Calculated properties

sapphire (Al₂O₃), Mo_Al, charge -1, spin 1, about C3 symmetry, nucleus: Al with 6 O at 1.85 to 2.00 Å, 3.57 Å from the atom with the most spin, mean of 3 alike by HSE06 (remark: the isotropic part lacks core polarization) -> aluminum-27 A-tensor principal value closest to zero 5.42 MHz, intermediate-magnitude principal component of A(²⁷Al) 5.48 MHz, aluminum-27 A-tensor principal value with the largest magnitude 7.46 MHz
AlN, nearest-neighbor Nᵢ–Nᵢ pair, charge +1, spin 1/2, about C1 symmetry, nucleus: Al with 4 N at 1.87 to 1.88 Å, 2.76 Å from the atom with the most spin by HSE06 (remark: the isotropic part lacks core polarization) -> aluminum-27 A-tensor principal value closest to zero 25.7 MHz, intermediate-magnitude principal component of A(²⁷Al) 26.0 MHz, aluminum-27 A-tensor principal value with the largest magnitude 34.1 MHz